Relaxed structures from a DFT study of these cases:
- Si on N's site with added H near the interface of Si3N4 on the polar faces of GaN
- Si on N's site near the interface of Si3N4 on the polar faces of GaN

They can include metastable forms and reference structures, such as a clean host or a free molecule. Learned potentials proposed many of the starting structures, and made any amorphous part.

A periodic cell (Ga75H21N145Si51, charge +2, net moment 1 μB), relaxed in r2SCAN:
292
Lattice="11.4786 0 0 -0.4415 11.4701 0 -0.2932 -0.2245 23.9293" pbc="T T T"
H 7.195 10.345 -0.001
N 10.161 1.233 0.431
N 0.03 6.631 0.53
N 9.177 4.401 0.669
N 6.121 4.985 0.744
N 10.528 9.643 0.737
N 6.984 1.969 0.786
N 3.837 2.72 0.832
N 0.753 3.575 0.827
N 3.059 5.774 0.835
N 2.173 8.863 0.778
N 4.298 11.095 0.778
N 8.288 7.358 0.899
N 5.248 8.083 0.863
N 1.678 0.466 0.992
N 7.405 10.415 0.984
Ga 8.722 2.509 1.238
Ga 1.789 7.026 1.324
Ga 10.118 7.835 1.302
Ga 0.823 10.11 1.346
Ga 9.212 10.98 1.283
Ga 6.534 0.282 1.448
Ga 0.319 1.758 1.382
Ga 5.697 3.188 1.395
Ga 10.935 4.885 1.391
Ga 7.835 5.557 1.422
Ga 4.75 6.265 1.391
Ga 3.462 0.935 1.477
Ga 2.578 4.095 1.451
Ga 6.98 8.626 1.513
Ga 3.917 9.338 1.479
N 0.354 1.737 3.33
N 8.793 2.505 3.259
N 10.961 4.817 3.306
N 7.864 5.534 3.339
N 1.706 7.105 3.307
N 10.1 7.851 3.274
N 0.821 10.146 3.3
N 9.208 10.95 3.262
N 6.528 0.202 3.397
N 3.466 0.951 3.402
N 5.648 3.259 3.355
N 2.566 4.008 3.392
N 4.812 6.322 3.363
N 6.98 8.629 3.418
N 3.899 9.372 3.397
Ga -0.034 6.585 3.93
Ga 8.309 7.328 3.925
Ga 10.52 9.67 3.904
Ga 1.68 0.457 4.001
Ga 10.075 1.237 3.988
Ga 7.008 2.001 3.955
Ga 3.899 2.75 4.023
Ga 0.804 3.518 3.989
Ga 9.204 4.271 3.962
Ga 6.093 5.03 3.999
Ga 3.026 5.814 3.964
Ga 5.22 8.086 4.038
Ga 2.119 8.867 4.003
Ga 7.451 10.428 3.992
Ga 4.348 11.154 4.056
N 10.094 1.227 5.949
N 7.008 1.986 5.925
N 0.813 3.502 5.94
N 9.213 4.28 5.919
N 6.101 5.026 5.94
N 3.02 5.807 5.932
N -0.035 6.541 5.865
N 8.278 7.323 5.854
N 10.534 9.671 5.861
N 1.687 0.455 5.956
N 3.897 2.743 5.966
N 5.211 8.101 5.975
N 2.109 8.883 5.956
N 7.463 10.413 5.952
N 4.343 11.161 5.994
Ga 10.077 7.827 6.305
Ga 7.867 5.546 6.53
Ga 6.992 8.626 6.548
Ga 6.565 0.207 6.599
Ga 3.45 0.969 6.619
Ga 0.38 1.731 6.624
Ga 8.761 2.498 6.58
Ga 5.67 3.24 6.58
Ga 2.578 4.025 6.592
Ga 10.982 4.78 6.563
Ga 4.783 6.302 6.583
Ga 1.709 7.085 6.565
Ga 3.88 9.376 6.604
Ga 0.794 10.156 6.631
Ga 9.224 10.914 6.612
N 8.751 2.531 8.531
N 5.662 3.221 8.53
N 11.014 4.726 8.526
N 7.829 5.516 8.477
N 4.808 6.294 8.536
N 1.779 7.089 8.521
N 6.933 8.659 8.505
N 3.863 9.375 8.544
N 6.558 0.195 8.561
N 3.475 0.986 8.569
N 0.4 1.721 8.599
N 2.588 4.022 8.556
Si 10.131 8.021 8.584
N 0.856 10.218 8.609
N 9.214 10.986 8.582
Ga 9.204 4.317 9.14
Ga 5.171 8.103 9.149
Ga 10.077 1.298 9.212
Ga 6.996 1.981 9.192
Ga 3.911 2.753 9.224
Ga 6.094 4.975 9.166
Ga 3.068 5.784 9.208
Ga 0.167 6.381 9.237
Ga 8.026 7.259 9.201
Ga 7.461 10.416 9.211
Ga 4.33 11.15 9.181
Ga 1.763 0.491 9.303
Ga 0.866 3.472 9.261
Ga 2.118 8.883 9.251
Ga 10.628 9.996 9.539
N 9.202 4.357 11.059
N 6.145 4.989 11.111
N 3.017 5.809 11.148
N -0.03 6.615 11.109
N 8.322 7.379 11.072
N 5.246 8.06 11.08
N 4.285 11.102 11.116
N 10.065 1.268 11.151
N 6.997 1.972 11.157
N 3.905 2.771 11.174
N 0.838 3.53 11.249
N 2.141 8.849 11.203
N 7.451 10.411 11.176
N 1.74 0.449 11.283
N 10.579 9.843 11.498
Ga 6.481 0.169 11.726
Ga 8.77 2.581 11.715
Ga 10.959 4.845 11.707
Ga 4.808 6.26 11.722
Ga 10.109 7.939 11.729
Ga 6.985 8.624 11.739
Ga 5.673 3.222 11.797
Ga 7.868 5.609 11.762
Ga 3.936 9.297 11.774
Ga 3.511 0.983 11.879
Ga 0.359 1.715 11.876
Ga 2.614 4.058 11.941
Ga 1.71 7.065 11.861
Ga 9.109 11.06 11.98
Ga 0.974 10.141 12.105
H 0.207 1.511 13.407
H 3.787 1.134 13.458
N 6.11 -0.004 13.554
N 8.94 2.955 13.566
N 10.796 5.191 13.616
N 5.02 6.1 13.609
N 10.002 7.806 13.622
N 6.988 8.28 13.607
N 8.08 5.772 13.661
N 2.956 4.275 13.807
N 1.412 7.131 13.763
N 4.07 8.679 13.757
N 5.585 3.136 13.868
N 9.028 0 13.963
H -0.016 4.525 14.047
N 1.603 9.821 13.993
H 6.556 3.381 14.099
Si 9.149 4.57 14.116
H 4.275 9.614 14.146
Si 8.409 7.42 14.161
Si 5.501 7.604 14.213
Si -0.212 6.834 14.279
Si 4.563 4.646 14.368
H 0.453 2.647 14.469
Si 2.401 8.332 14.51
H 9.328 10.974 14.518
Si 5.587 1.324 14.585
Si 6.956 11.177 14.639
Si 8.827 1.725 14.738
N 0.556 3.392 15.162
N 7.247 1.374 15.295
Si 2.181 3.897 15.277
Si 0.904 10.595 15.277
N 1.52 0.802 15.514
N 10.675 10.632 15.685
N 3.376 2.727 15.85
N 9.206 4.316 15.777
N 4.653 0.442 15.909
N 10.098 1.829 15.923
N 5.701 7.637 15.919
N 8.479 7.859 15.861
N 6.59 10.164 15.935
N -0.382 6.782 16.023
N 4.716 4.822 16.096
Si 10.622 3.449 16.192
N 2.813 8.032 16.189
Si -0.103 0.794 16.291
Si 3.022 1.167 16.287
H 9.046 5.101 16.395
N 1.96 5.247 16.402
Si 7.045 8.58 16.451
Si 9.81 7.576 16.907
Si 4.385 7.916 16.92
N 1.294 10.021 16.912
Si 5.271 10.852 16.928
Si 4.544 3.329 16.989
H 6.426 2.047 17.072
Si 3.453 5.382 17.211
Si 0.509 5.743 17.16
Si -0.362 10.185 17.309
N 4.255 9.565 17.547
N 11.087 4.197 17.629
Si 2.518 9.159 17.616
N 5.697 2.344 17.728
H 6.812 6.032 17.842
N 2.59 1.339 17.933
N -0.143 0.304 18.011
N 10.307 8.903 17.95
N 9.401 6.42 18.091
N 4.071 6.683 18.113
N 6.859 0.105 18.18
N 3.498 3.987 18.205
N 7.092 8.752 18.161
H 2.034 0.6 18.337
N 0.611 6.735 18.595
H 8.744 2.13 18.654
Si 7.93 5.977 18.797
Si 2.673 2.716 18.94
Si 7.375 10.344 18.886
N 9.642 2.192 19.129
Si 10.065 3.873 19.061
Si 5.921 1.257 19.156
N 8.359 4.412 19.34
N 2.116 8.834 19.347
Si 10.356 0.668 19.415
Si 10.571 6.496 19.374
N 8.98 10.654 19.512
Si 6.505 8.108 19.723
Si 10.114 9.28 19.652
Si 4.281 6.261 19.832
Si 1.612 7.252 19.944
N 4.981 -0.085 19.962
N 1.307 3.009 19.988
N 3.81 2.282 20.128
N 10.934 4.964 20.085
N 5.432 4.886 20.173
N 2.569 5.842 20.279
N 7.502 6.846 20.253
N 9.907 7.753 20.323
N 4.898 7.908 20.284
N 6.642 9.737 20.324
N 6.401 2.457 20.376
Si 7.114 4.023 20.431
N 2.142 0.298 20.513
Si 1.134 4.643 20.611
N -0.026 9.869 20.613
Si 1.72 10.043 20.588
Si 4.897 3.351 20.749
Si 3.775 0.723 20.793
Si 4.786 9.716 20.806
Si 1.124 1.572 21.05
N 10.985 0.917 21.135
H -0.387 10.688 21.117
Si 8.698 7.359 21.468
H 0.167 8.214 21.524
N 0.713 7.353 21.568
N 3.139 9.86 21.691
Si 7.269 10.078 21.915
N 8.361 0.276 22.146
N 7.356 4.294 22.17
N 0.785 4.808 22.324
N 8.22 8.736 22.327
N 4.506 3.629 22.407
N 9.549 6.012 22.361
N 5.538 10.132 22.414
H 7.553 0.82 22.471
N 4.067 0.924 22.478
Si 9.794 1.256 22.47
N 10.112 3.025 22.51
N 1.648 2.235 22.574
H 5.482 6.124 22.55
Si -0.16 6.22 22.632
Si 8.961 4.39 22.82
Si 5.777 4.725 22.92
Si 4.06 10.815 22.95
Si 3.434 2.399 23.037
Si 0.364 3.337 23.03
H 10.133 9.387 23.646
H 1.956 8.623 23.685
H 7.939 7.293 23.817
H 4.98 7.912 23.771

A periodic cell (Ga75H21N145Si51, charge +3), relaxed in r2SCAN:
292
Lattice="11.4786 0 0 -0.4415 11.4701 0 -0.2932 -0.2245 23.9293" pbc="T T T"
H 7.169 10.298 0.013
N 10.167 1.222 0.427
N 0.045 6.596 0.53
N 9.188 4.379 0.673
N 6.137 4.958 0.75
N 7.001 1.946 0.805
N 3.848 2.695 0.828
N 0.774 3.538 0.821
N 3.08 5.74 0.841
N 2.191 8.831 0.78
N 10.539 9.608 0.78
N 4.311 11.079 0.776
N 1.696 0.421 0.853
N 8.296 7.326 0.915
N 5.276 8.056 0.867
N 7.405 10.388 0.994
Ga 8.744 2.481 1.227
Ga 10.132 7.774 1.249
Ga 9.206 10.977 1.221
Ga 0.4 1.665 1.331
Ga 1.812 6.997 1.294
Ga 0.879 10.158 1.284
Ga 6.525 0.262 1.441
Ga 3.395 0.89 1.427
Ga 5.694 3.155 1.382
Ga 2.591 4.056 1.437
Ga 10.955 4.83 1.379
Ga 7.844 5.521 1.429
Ga 4.77 6.238 1.379
Ga 6.998 8.601 1.528
Ga 3.939 9.321 1.452
N 0.351 1.708 3.32
N 8.807 2.467 3.267
N 10.975 4.777 3.301
N 1.733 7.057 3.288
N 10.111 7.786 3.297
N 0.835 10.09 3.349
N 9.212 10.915 3.272
N 6.544 0.172 3.404
N 3.484 0.922 3.386
N 5.661 3.232 3.355
N 2.579 3.97 3.389
N 7.882 5.507 3.358
N 4.837 6.294 3.361
N 7.011 8.598 3.445
N 3.93 9.341 3.378
Ga 10.53 9.612 3.579
Ga 1.693 0.448 3.926
Ga 7.019 1.976 3.941
Ga 3.056 5.767 3.938
Ga 0.017 6.52 3.9
Ga 8.314 7.287 3.941
Ga 10.098 1.213 3.988
Ga 3.913 2.707 4.004
Ga 0.818 3.47 3.97
Ga 9.222 4.231 3.951
Ga 6.105 4.994 3.993
Ga 5.236 8.056 4.028
Ga 2.163 8.808 3.955
Ga 7.454 10.406 4.001
Ga 4.351 11.134 4.03
N 0.032 6.471 5.849
N 1.691 0.449 5.915
N 7.017 1.97 5.923
N 0.83 3.455 5.936
N 9.233 4.254 5.914
N 6.126 5.002 5.943
N 3.063 5.763 5.912
N 8.327 7.298 5.92
N 2.186 8.818 5.903
N 10.097 1.173 5.966
N 3.913 2.713 5.961
N 5.261 8.07 5.974
N 7.479 10.401 5.967
N 4.345 11.135 5.98
Ga 10.127 7.646 6.257
Ga 7.879 5.499 6.532
Ga 0.986 10.159 6.508
Ga 6.55 0.206 6.586
Ga 3.461 0.953 6.604
Ga 0.376 1.7 6.624
Ga 8.762 2.48 6.58
Ga 5.675 3.22 6.577
Ga 2.594 3.992 6.578
Ga 11.006 4.715 6.559
Ga 4.81 6.273 6.581
Ga 1.784 7.037 6.556
Ga 7.017 8.624 6.555
Ga 3.941 9.347 6.59
N 10.54 9.495 6.58
Ga 9.164 10.94 6.739
Si 10.976 8.917 8.246
N 6.465 0.248 8.549
N 8.721 2.601 8.53
N 5.642 3.24 8.53
N 2.584 4 8.537
N 11.011 4.804 8.512
N 7.886 5.604 8.476
N 4.826 6.29 8.533
N 1.833 7.053 8.504
N 7.011 8.687 8.511
N 3.937 9.36 8.532
N 0.911 9.994 8.499
N 3.38 0.935 8.56
N 0.359 1.712 8.601
N 9.006 11.156 8.669
Ga 9.217 4.362 9.137
Ga 0.038 6.593 9.06
Ga 6.974 2.016 9.196
Ga 3.877 2.723 9.216
Ga 0.855 3.51 9.245
Ga 6.111 4.993 9.168
Ga 3.07 5.751 9.205
Ga 8.09 7.32 9.209
Ga 5.223 8.08 9.153
Ga 7.297 10.491 9.25
Ga 4.273 11.157 9.19
Ga 1.655 0.404 9.286
Ga 10.032 1.396 9.263
Ga 2.249 8.8 9.264
Ga 9.976 10.023 9.863
N -0.073 6.702 10.991
N 8.362 7.431 11.043
N 9.195 4.391 11.051
N 6.145 5.007 11.107
N 3.01 5.814 11.139
N 5.253 8.071 11.079
N 4.263 11.109 11.12
N 1.682 0.423 11.236
N 10.037 1.303 11.197
N 6.982 1.995 11.155
N 3.883 2.763 11.162
N 0.823 3.558 11.227
N 2.141 8.858 11.197
N 7.425 10.444 11.215
Ga 10.962 4.912 11.646
Ga 8.743 2.629 11.732
Ga 4.796 6.271 11.725
N 10.462 9.887 11.665
Ga 6.437 0.211 11.755
Ga 5.645 3.234 11.793
Ga 7.864 5.639 11.754
Ga 1.68 7.067 11.819
Ga 10.113 7.932 11.795
Ga 6.983 8.642 11.756
Ga 3.935 9.306 11.794
Ga 3.455 0.977 11.869
Ga 0.347 1.742 11.87
Ga 2.603 4.066 11.941
Ga 0.948 10.145 12.101
Ga 9.032 11.159 12.143
H 3.612 1.095 13.436
H 0.269 1.512 13.401
N 6.099 0.068 13.582
N 8.92 2.976 13.579
N 10.805 5.207 13.573
N 8.082 5.79 13.644
N 5.018 6.117 13.606
N 6.99 8.286 13.607
N 1.403 7.138 13.729
N 10.002 7.802 13.659
N 2.955 4.29 13.8
N 4.067 8.7 13.753
N 5.573 3.153 13.865
N 9.009 0.04 14.038
H -0.007 4.53 13.987
N 1.575 9.825 13.977
H 6.548 3.403 14.077
Si 9.159 4.594 14.101
Si 8.404 7.428 14.182
Si 5.498 7.619 14.217
H 4.263 9.628 14.162
Si -0.204 6.83 14.291
Si 4.557 4.665 14.37
H 0.456 2.657 14.47
Si 2.388 8.338 14.498
Si 5.597 1.379 14.643
H 9.315 11.01 14.599
Si 6.931 11.222 14.683
Si 8.814 1.776 14.786
N 0.556 3.415 15.147
N 7.24 1.418 15.348
Si 2.182 3.911 15.274
Si 0.888 10.607 15.269
N 1.513 0.814 15.513
N 10.658 10.656 15.682
N 3.382 2.737 15.841
N 9.223 4.348 15.761
N 4.65 0.461 15.921
N 10.103 1.86 15.938
N 5.695 7.653 15.918
N 8.471 7.867 15.872
N 6.573 10.177 15.942
N -0.378 6.787 16.027
N 4.715 4.835 16.094
Si 10.635 3.478 16.191
N 2.805 8.041 16.172
Si -0.102 0.814 16.305
Si 3.016 1.18 16.288
H 9.045 5.119 16.393
N 1.961 5.261 16.395
Si 7.038 8.592 16.461
Si 9.81 7.583 16.914
Si 4.374 7.926 16.916
N 1.279 10.021 16.896
Si 5.258 10.862 16.949
Si 4.545 3.341 16.994
H 6.441 2.075 17.095
Si 3.451 5.393 17.21
Si 0.514 5.752 17.168
Si -0.373 10.196 17.307
N 4.238 9.574 17.542
N -0.385 4.212 17.63
Si 2.502 9.166 17.613
N 5.696 2.36 17.737
H 6.814 6.041 17.846
N 2.585 1.352 17.929
N -0.142 0.313 18.013
N 10.303 8.912 17.951
N 9.403 6.426 18.094
N 4.066 6.695 18.109
N 6.856 0.113 18.185
N 3.495 3.999 18.2
N 7.087 8.763 18.165
H 2.039 0.611 18.342
N 0.612 6.747 18.597
H 8.738 2.14 18.681
Si 7.931 5.983 18.802
Si 2.674 2.726 18.938
Si 7.377 10.354 18.894
N 9.648 2.201 19.132
Si 10.071 3.88 19.065
Si 5.916 1.265 19.164
N 8.363 4.418 19.339
N 2.111 8.843 19.343
Si 10.362 0.677 19.423
Si 10.573 6.505 19.378
N 8.984 10.664 19.514
Si 6.508 8.113 19.727
Si 10.117 9.289 19.658
Si 4.284 6.267 19.832
Si 1.615 7.26 19.947
N 4.985 -0.086 19.96
N 1.304 3.017 19.967
N 3.822 2.285 20.115
N 10.938 4.973 20.089
N 5.436 4.891 20.172
N 2.573 5.849 20.276
N 7.504 6.851 20.258
N 9.907 7.761 20.327
N 4.9 7.912 20.281
N 6.65 9.739 20.33
N 6.409 2.459 20.38
Si 7.121 4.024 20.431
N 2.15 0.304 20.504
Si 1.141 4.645 20.607
N -0.023 9.875 20.619
Si 1.722 10.052 20.591
Si 3.781 0.727 20.791
Si 4.902 3.355 20.751
Si 4.787 9.717 20.808
Si 1.14 1.583 21.045
N 10.997 0.924 21.133
H -0.38 10.693 21.128
Si 8.699 7.364 21.472
H 0.172 8.223 21.529
N 0.714 7.359 21.57
N 3.143 9.857 21.689
Si 7.271 10.08 21.921
N 8.37 0.274 22.144
N 7.369 4.29 22.172
N 0.791 4.813 22.321
N 8.222 8.735 22.346
H 7.56 0.827 22.45
N 4.518 3.626 22.41
N 9.551 6.016 22.371
N 5.542 10.128 22.418
N 4.085 0.925 22.47
Si 9.808 1.254 22.464
N 1.683 2.277 22.535
N 10.128 3.023 22.512
H 5.501 6.117 22.567
Si -0.156 6.215 22.618
Si 8.974 4.381 22.818
Si 5.79 4.712 22.921
Si 4.06 10.815 22.947
Si 3.435 2.393 23.03
Si 0.392 3.333 23.022
H 1.974 8.607 23.686
H 10.152 9.359 23.685
H 7.931 7.258 23.832
H 5.026 7.887 23.775

A periodic cell (Ga75H21N145Si51, charge +3), relaxed in r2SCAN:
292
Lattice="11.4786 0 0 -0.4415 11.4701 0 -0.2932 -0.2245 23.9293" pbc="T T T"
H 7.228 10.269 0.027
N 10.153 1.21 0.434
N 0.02 6.609 0.556
N 9.174 4.38 0.684
N 1.678 0.41 0.837
N 6.984 1.943 0.787
N 3.827 2.694 0.829
N 0.753 3.54 0.831
N 6.119 4.963 0.754
N 2.159 8.838 0.815
N 10.527 9.607 0.786
N 4.29 11.079 0.779
N 3.046 5.757 0.865
N 8.295 7.336 0.944
N 5.257 8.068 0.882
N 7.407 10.384 1.015
Ga 8.731 2.467 1.214
Ga 0.393 1.654 1.334
Ga 1.779 7.014 1.335
Ga 10.126 7.813 1.337
Ga 9.222 10.955 1.286
Ga 6.514 0.253 1.423
Ga 3.364 0.884 1.436
Ga 5.678 3.147 1.371
Ga 2.574 4.06 1.436
Ga 10.943 4.846 1.391
Ga 7.831 5.531 1.431
Ga 4.746 6.248 1.372
Ga 0.834 10.161 1.354
Ga 6.984 8.6 1.548
Ga 3.906 9.326 1.467
N 8.79 2.458 3.247
N 0.349 1.703 3.325
N 5.643 3.222 3.341
N 10.966 4.792 3.323
N 1.696 7.073 3.345
N 0.804 10.097 3.349
N 9.215 10.909 3.287
N 6.526 0.168 3.389
N 3.464 0.918 3.397
N 2.569 3.974 3.386
N 7.861 5.509 3.371
N 4.809 6.3 3.354
N 10.092 7.814 3.35
N 3.897 9.346 3.396
N 6.989 8.592 3.472
Ga 7.003 1.967 3.922
Ga 9.206 4.213 3.916
Ga 3.028 5.774 3.93
Ga -0.032 6.547 3.946
Ga 10.527 9.644 3.93
Ga 1.679 0.422 3.965
Ga 10.089 1.206 3.972
Ga 3.894 2.702 3.996
Ga 0.813 3.462 3.953
Ga 6.068 4.988 3.96
Ga 8.308 7.291 3.95
Ga 5.201 8.061 4.021
Ga 2.116 8.852 3.995
Ga 7.454 10.419 3.979
Ga 4.339 11.136 4.035
N 7.001 1.96 5.91
N 0.826 3.457 5.917
N 9.217 4.206 5.875
N 6.07 4.985 5.905
N 3.028 5.772 5.912
N 7.47 10.408 5.949
N 1.685 0.411 5.956
N 10.102 1.173 5.954
N 3.891 2.709 5.957
N -0.046 6.516 5.964
N 8.297 7.284 6
N 5.202 8.075 5.968
N 2.12 8.869 5.961
N 10.525 9.603 5.964
N 4.347 11.136 5.99
Ga 10.1 7.805 6.249
Ga 7.84 5.406 6.44
Ga 10.973 4.688 6.496
Ga 1.761 7.075 6.513
Ga 6.946 8.657 6.502
Ga 6.558 0.193 6.584
Ga 3.445 0.938 6.6
Ga 0.389 1.688 6.6
Ga 8.757 2.43 6.553
Ga 5.655 3.199 6.561
Ga 2.582 3.994 6.562
Ga 4.783 6.273 6.559
Ga 3.885 9.363 6.598
Ga 0.808 10.129 6.644
Ga 9.221 10.882 6.638
N 7.807 5.398 8.39
N 8.755 2.463 8.509
N 5.658 3.203 8.52
N 2.584 4.02 8.539
N 10.995 4.631 8.456
N 4.818 6.286 8.518
N 1.794 7.101 8.47
N 7.008 8.623 8.477
N 3.899 9.35 8.548
N 6.575 0.164 8.556
N 3.468 0.96 8.562
N 0.407 1.682 8.585
Ga 8.232 7.195 8.592
N 0.817 10.152 8.631
N 9.258 10.891 8.612
Ga 0.26 6.234 8.981
Ga 9.189 4.248 9.087
Ga 6.091 4.965 9.146
Ga 5.236 8.08 9.13
Ga 10.094 1.239 9.191
Ga 6.991 1.96 9.175
Ga 3.908 2.739 9.205
Ga 0.882 3.418 9.236
Ga 3.088 5.778 9.186
Ga 2.143 8.887 9.236
Ga 7.487 10.398 9.21
Ga 4.341 11.141 9.17
Ga 1.753 0.45 9.289
Ga 10.609 9.817 9.529
Si 9.992 7.613 10.03
N -0.154 6.686 10.842
N 9.186 4.422 11.001
N 10.067 1.381 11.118
N 6.993 2.009 11.142
N 6.175 5.064 11.088
N 2.982 5.874 11.125
N 8.59 7.551 11.128
N 5.297 8.087 11.063
N 4.295 11.132 11.107
N 3.923 2.841 11.157
N 0.835 3.598 11.215
N 2.141 8.908 11.191
N 7.477 10.462 11.183
N 1.78 0.536 11.262
Ga 10.937 4.897 11.628
N 10.638 10.136 11.639
Ga 6.48 0.207 11.731
Ga 8.749 2.653 11.686
Ga 7.908 5.701 11.711
Ga 4.804 6.299 11.711
Ga 7.02 8.673 11.717
Ga 5.691 3.28 11.791
Ga 1.666 7.144 11.798
Ga 3.964 9.325 11.757
Ga 3.546 1.052 11.861
Ga 0.37 1.776 11.857
Ga 2.612 4.109 11.934
Ga 9.075 11.26 12.005
Ga 1.069 10.278 12.136
Ga 10.014 8.538 12.269
H 3.8 1.178 13.443
H 0.219 1.556 13.382
N 8.947 2.983 13.538
N 10.808 5.236 13.546
N 6.112 0.029 13.555
N 8.09 5.784 13.614
N 5.009 6.128 13.593
N 6.999 8.268 13.58
N 1.376 7.185 13.705
N 4.069 8.712 13.727
N 2.947 4.312 13.795
N 5.583 3.175 13.851
N 9.988 7.824 13.873
N 9.018 0.056 13.971
H -0.006 4.546 13.959
N 1.615 9.865 13.996
H 6.548 3.421 14.101
Si 9.164 4.589 14.08
H 4.273 9.645 14.126
Si 8.345 7.379 14.246
Si 5.485 7.632 14.2
Si -0.181 6.811 14.342
Si 4.555 4.673 14.363
H 0.445 2.672 14.457
Si 2.401 8.367 14.493
H 9.331 11.036 14.52
Si 5.571 1.357 14.586
Si 8.816 1.775 14.742
Si 6.947 11.223 14.659
N 0.541 3.441 15.124
N 7.236 1.422 15.294
Si 2.173 3.92 15.269
Si 0.89 10.62 15.284
N 1.5 0.827 15.51
N 9.222 4.355 15.738
N 10.656 10.651 15.674
N 3.371 2.745 15.828
N 4.643 0.46 15.898
N 10.096 1.862 15.911
N 5.675 7.668 15.899
N 8.42 7.804 15.923
N 6.587 10.182 15.931
N 4.71 4.84 16.086
N -0.38 6.753 16.058
Si 10.626 3.477 16.182
N 2.793 8.043 16.159
Si -0.122 0.811 16.301
Si 3.009 1.188 16.28
H 9.022 5.113 16.378
N 1.952 5.261 16.399
Si 7.013 8.594 16.48
Si 9.797 7.561 16.937
Si 4.359 7.928 16.909
N 1.267 10.023 16.903
Si 5.256 10.87 16.934
Si 4.538 3.343 16.983
H 6.427 2.067 17.083
Si 3.447 5.394 17.21
Si 0.509 5.727 17.2
Si -0.391 10.191 17.305
N 4.227 9.579 17.525
N 11.08 4.193 17.633
Si 2.494 9.17 17.62
N 5.684 2.356 17.725
H 6.808 6.038 17.849
N 2.576 1.357 17.919
N 10.286 8.904 17.947
N -0.166 0.31 18.005
N 9.397 6.409 18.115
N 4.056 6.7 18.105
N 6.838 0.116 18.18
N 3.489 3.998 18.192
N 7.057 8.767 18.174
H 2.039 0.611 18.336
N 0.6 6.736 18.616
H 8.711 2.134 18.699
Si 7.917 5.977 18.815
Si 2.667 2.727 18.938
Si 7.354 10.358 18.901
N 9.63 2.193 19.129
Si 10.053 3.87 19.073
Si 5.891 1.267 19.163
N 8.349 4.41 19.347
N 2.099 8.841 19.343
Si 10.344 0.672 19.428
Si 10.562 6.495 19.404
N 8.967 10.659 19.51
Si 6.491 8.115 19.74
Si 10.098 9.285 19.66
Si 4.272 6.267 19.838
N 4.966 -0.09 19.955
N 1.301 3.019 19.971
Si 1.605 7.26 19.963
N 3.822 2.278 20.102
N 10.925 4.958 20.096
N 5.422 4.889 20.172
N 2.564 5.849 20.284
N 7.489 6.851 20.263
N 9.889 7.76 20.336
N 4.883 7.912 20.285
N 6.631 9.743 20.336
N 6.395 2.456 20.379
Si 7.109 4.017 20.441
N 2.133 0.308 20.498
Si 1.128 4.641 20.624
N -0.038 9.877 20.607
Si 1.706 10.055 20.591
Si 3.766 0.723 20.791
Si 4.889 3.353 20.755
Si 4.768 9.72 20.814
Si 1.122 1.583 21.049
N 10.981 0.922 21.134
H -0.397 10.69 21.123
Si 8.681 7.364 21.486
H 0.156 8.223 21.536
N 0.697 7.358 21.578
N 3.122 9.861 21.686
Si 7.248 10.083 21.931
N 8.351 0.274 22.144
N 7.354 4.288 22.178
N 0.771 4.817 22.335
N 8.192 8.733 22.349
N 4.5 3.626 22.411
N 9.537 6.014 22.377
N 5.517 10.13 22.42
H 7.544 0.829 22.453
N 4.066 0.926 22.469
Si 9.792 1.244 22.482
N 1.663 2.28 22.537
N 10.11 3.018 22.519
H 5.481 6.116 22.567
Si -0.173 6.222 22.647
Si 8.96 4.38 22.829
Si 5.773 4.713 22.926
Si 3.414 2.39 23.034
Si 0.37 3.333 23.034
Si 4.035 10.814 22.954
H 1.925 8.613 23.721
H 10.151 9.352 23.693
H 5.013 7.913 23.791
H 7.954 7.279 23.861
